DFT results

At the HSE03 level, IrNi₆Ag (space group P4/mmm) (remark: doubtful) shows a net magnetic moment of 0.76 μB/atom.